Computed values

When a top Al atom (originally bonded to 6 F) carrying 3 I (the surface has 3 F fewer) on α-AlF3(01-12) at the hexacoordinated surface site (1.92 nm² cell) is calculated with r2SCAN+rVV10 (remark: a state may be metastable), the Bader charge q of the aluminum atom is 2.40 e, the total ligand charge from Bader analysis is -2.05 e, the outward relaxation of the Al atom is 1.19 angstrom, the shortest Al-surface bond distance, d_min is 1.83 angstrom and the number of surface atoms still bonded to the Al atom is 2.

We ran HSE06 on Al replacing N in the TiN(001) / a-ZrO2 / TiN(001) stack with 5.2 O atoms per nm² in excess (1.8 Å from the electrode's outer plane at interface 1, at a site bonded to 5 Ti, 8.6×10¹³ per cm²) (remark: one site in one model; the defect moves or rebonds away from this site; includes another atom's leaving its site) and found that its charge state of the Al atom by Bader charge partitioning is 2.57 e.

When a top Al atom (originally bonded to 3 F and 3 O) carrying 1 NH2 (the surface has 1 F fewer) on fluorinated α-Al2O3(0001), with 10.2 F per nm² (in a rebuilt form of the surface, 1.37 nm² cell) is calculated with r2SCAN+rVV10 (remark: the surface has many rebuilt forms, and lower ones may exist), the Bader charge q of the aluminum atom is 2.60 e, the total ligand charge from Bader analysis is -0.78 e, the outward relaxation of the Al atom is 0.04 angstrom, the shortest Al-surface bond distance, d_min is 1.75 angstrom and the number of surface atoms still bonded to the Al atom is 5.

When an Al interstitial in zircon-type ZrSiO4 is calculated with r2SCAN (remark: this charge state isn't settled), the Bader charge of the Al atom in charge state -1 is 2.56 e and the Bader charge of the Al atom in charge state -3 is 2.52 e.